Simulation summary

Cu2HgGeSe2S2 (C2, monoclinic) by HSE06 hybrid DFT => formation energy from the elements -0.4 eV atom⁻¹
Sr2N (distrontium nitride) (R-3m, rhombohedral) by r2SCAN meta-GGA => formation energy from the elements -0.7 eV atom⁻¹
terbium scandium germanide TbScGe (I4/mmm, tetragonal) by r2SCAN meta-GGA => formation energy from the elements -0.8 eV atom⁻¹
indium selenide In11Se16 (P-4m2, tetragonal) by r2SCAN meta-GGA => formation energy from the elements -0.7 eV atom⁻¹